Formula & Symmetry & Method & Result \\
\hline
TlPb2InF8 (thallium lead indium fluoride) & P2/m, monoclinic & r2SCAN & r2SCAN gap without the coupling 3.59 eV \\
V-Mo-Mn compound V5MoMn4 & P4/mmm, tetragonal & r2SCAN & nearest neighbours (V–Mn) 2.57 Å; nearest neighbours (V–Mo) 2.61 Å \\
Sc6NiSb2 (scandium nickel antimonide) & P-62m, hexagonal & r2SCAN & plasma frequency 2.25 eV; rms Fermi velocity 2.55 ×10⁵ m/s; resistivity times mean free path 26.1 ×10⁻¹⁶ Ω m²; lowest plasma frequency 1.53 eV; highest plasma frequency 3.24 eV; resistivity times mean free path along best axis 13.3 ×10⁻¹⁶ Ω m² \\
MgZrPt2 & Fm-3m & r2SCAN & mean Bader charge (Mg) 1.62 e; mean Bader charge (Zr) 1.86 e; mean Bader charge (Pt) -1.74 e \\
Ta-Nb-W compound Ta5Nb2W5 & C2/m, monoclinic & r2SCAN & elastic constant (C11) 351 GPa; elastic constant (C12) 191 GPa; elastic constant (C13) 184 GPa; elastic constant (C22) 327 GPa; elastic constant (C23) 216 GPa; elastic constant (C33) 321 GPa \\
SrLaAgSe3 (strontium lanthanum silver selenide) & Cmcm, orthorhombic & r2SCAN+rVV10 & field gradient Vzz (Ag) 2.93 ×10²¹ V/m²; field gradient's asymmetry (Ag) 0.42; field gradient Vzz (Sr) -3.13 ×10²¹ V/m²; field gradient's asymmetry (Sr) 0.32; quadrupole coupling size (Sr) 23.1 MHz; highest NQR line (Sr) 3.81 MHz \\
Cs3NaZn2F8 & P-3m1 & r2SCAN & field gradient Vzz (Na) -0.46 ×10²¹ V/m²; field gradient's asymmetry (Na) 0.00; quadrupole coupling size (Na) 1.16 MHz; highest NQR line (Na) 0.580 MHz; field gradient Vzz (Zn) -3.54 ×10²¹ V/m²; field gradient's asymmetry (Zn) 0.00 \\
C16H24Mn3N22O10 & P-1, triclinic & r2SCAN+rVV10 & Neel temperature 28 K; mean field temperature 106 K; Curie Weiss temperature -91 K \\